- α-quartz silica, C_O, charge 0, C1 symmetry, atom: the defect's C, with 2 Si as neighbours: DFT-r2SCAN Einstein wavenumber ν̃_E in the stiffest direction with the remaining atoms held fixed 1000 cm^-1, middle principal Einstein frequency of the atom with the rest of the lattice held fixed 454 cm^-1, lowest principal Einstein frequency of the atom with the rest of the lattice held fixed 319 cm^-1
- alpha-alumina, diffusion of interstitial Br, path: the lowest for long-range travel, charge -1: DFT-HSE06 (remark: not checked against measurements) ΔP_min, lowest principal value of the transition-state elastic dipole tensor less the orientational average of the ground-state one (P > 0 for expansion) -9.9 eV, intermediate principal value of the saddle-point elastic dipole tensor relative to the orientation-averaged ground state (positive = expansive) -3.7 eV, largest principal value of the saddle-point elastic dipole tensor relative to the orientationally averaged ground-state dipole tensor (positive for lattice expansion) 1.6 eV